First-principles data

[r2SCAN] CaLa₂Bi₂ (P4/mbm): density = 7.12 g/cm³, energy above competing phases = 9 meV/atom, cohesive energy = 3.98 eV/atom, states at Fermi level = 0.29 per eV per atom